Computed values

We ran r²SCAN on Na3AlS3 (P21/c) and found that its principal EFG component V_zz at the Al site is 1.66 ×10²¹ V/m², its η of the EFG at Al is 0.52, its abs(C_Q) for Al is 5.87 MHz and its highest-frequency Al NQR line is 1.68 MHz.

When Pt₉Zn₂Ga (#123) is calculated with r²SCAN, the principal EFG component V_zz at the Zn site is 0.13 ×10²¹ V/m², the η of the EFG at Zn is 0.00, the abs(C_Q) for Zn is 0.380 MHz, the highest-frequency Zn NQR line is 0.114 MHz, the principal EFG component V_zz at the Ga site is -0.19 ×10²¹ V/m² and the η of the EFG at Ga is 0.00.

We ran r²SCAN on Zr₃ZnAl₃Ge₂ (#189) and found that its principal EFG component V_zz at the Zr site is -0.98 ×10²¹ V/m², its η of the EFG at Zr is 0.30, its abs(C_Q) for Zr is 4.16 MHz, its highest-frequency Zr NQR line is 1.23 MHz, its principal EFG component V_zz at the Zn site is 0.20 ×10²¹ V/m² and its η of the EFG at Zn is 0.00.

We ran r²SCAN+rVV10 on C3H5N2O4PZn (P21/c) and found that its principal EFG component V_zz at the Zn site is 2.71 ×10²¹ V/m², its η of the EFG at Zn is 0.57, its abs(C_Q) for Zn is 8.00 MHz, its highest-frequency Zn NQR line is 2.27 MHz, its principal EFG component V_zz at the P site is 2.40 ×10²¹ V/m² and its η of the EFG at P is 0.20.

We ran r²SCAN on TiFePt₆ (#123) and found that its principal EFG component V_zz at the Ti site is -0.17 ×10²¹ V/m², its η of the EFG at Ti is 0.17, its abs(C_Q) for Ti is 1.02 MHz, its highest-frequency Ti NQR line is 0.217 MHz, its principal EFG component V_zz at the Fe site is 0.79 ×10²¹ V/m² and its η of the EFG at Fe is 0.66.

We ran r²SCAN on Zr₃NiRh₂ (#65) and found that its principal EFG component V_zz at the Ni site is -1.71 ×10²¹ V/m², its η of the EFG at Ni is 0.52, its abs(C_Q) for Ni is 6.71 MHz, its highest-frequency Ni NQR line is 3.50 MHz, its principal EFG component V_zz at the Rh site is -1.62 ×10²¹ V/m² and its η of the EFG at Rh is 0.34.

We ran r²SCAN on Rb₃KCd₂H₈ (#164) and found that its principal EFG component V_zz at the K site is -1.21 ×10²¹ V/m², its η of the EFG at K is 0.00, its abs(C_Q) for K is 1.76 MHz, its highest-frequency K NQR line is 0.882 MHz, its principal EFG component V_zz at the Cd site is -6.93 ×10²¹ V/m² and its η of the EFG at Cd is 0.00.

We ran r²SCAN on HgZn(SeCN)₄ (#82) and found that its principal EFG component V_zz at the N site is -3.27 ×10²¹ V/m², its η of the EFG at N is 0.50, its abs(C_Q) for N is 1.62 MHz, its highest-frequency N NQR line is 1.42 MHz, its principal EFG component V_zz at the Se site is 53.2 ×10²¹ V/m² and its η of the EFG at Se is 0.65.